Computed values

## Sc2S2Se in Immm
HSE06 results
calculated energy band gap: 2.14 eV

## La<sub>5</sub>Ag<sub>4</sub>Al intermetallic in P4/mmm, (101) slab, slab thickness = 11.0 Å
HISS results
calculated energy band gap: 0.00 eV

## cesium vanadium fluoride (Cs<sub>2</sub>VF<sub>4</sub>) in I4/mmm, (001) slab, slab thickness = 21.9 Å
HSE06 results
remark: not the ground state
calculated energy band gap: 1.75 eV

## Cd5HgS3Te2Se in Cm
HSE06 results
calculated energy band gap: 1.17 eV

## zirconium molybdenum oxide (ZrMoO<sub>4</sub>) in I4<sub>1</sub>/amd, (110) slab, slab thickness = 8.8 Å
HSE06 results
calculated energy band gap: 2.50 eV

## barium tungsten iron phosphide (BaWFeP<sub>2</sub>) in I-4m2, (100) slab, slab thickness = 3.8 Å
PBEsol+DMFT results
calculated energy band gap: 0.00 eV

## potassium lanthanum niobium oxide (KLaNb<sub>2</sub>O<sub>6</sub>) in I-42m, (100) slab, slab thickness = 8.5 Å
PBEsol results
calculated energy band gap: 0.00 eV

## Ta<sub>2</sub>Mo<sub>3</sub> intermetallic in R-3m, (0001) slab, slab thickness = 18.5 Å
HSE06 results
calculated energy band gap: 0.00 eV

## zirconium titanium arsenide (Zr<sub>3</sub>TiAs<sub>4</sub>) in P3m1, (11-20) slab, slab thickness = 9.3 Å
HSE06 results
calculated energy band gap: 0.00 eV

## In5Al in Cmmm
HSEsol results
calculated energy band gap: 0.00 eV

## Cs2Cd2SnTe4 in C2/m, (010) surface, 9.3 Å film
PBEsol results
calculated energy band gap: 1.19 eV

## Cu<sub>2</sub>ZnSnSeTe<sub>3</sub> in Cm
PBEsol results
calculated energy band gap: 0.00 eV

## CaMgPt2Al, (100) film, about 10 Å thick, with Zn for the outermost Al
vdW-DF3-opt1 results
calculated energy band gap: 0.00 eV

## Pb<sub>3</sub>SeTe<sub>2</sub> in Immm, (001) slab, slab thickness = 6.7 Å
LAK results
calculated energy band gap: 0.00 eV

## SrCaTi2O6 in I-42m
HSE06 results
calculated energy band gap: 3.66 eV

## MgNi<sub>5</sub>AsP in C2/c
HSE06 results
calculated energy band gap: 0.00 eV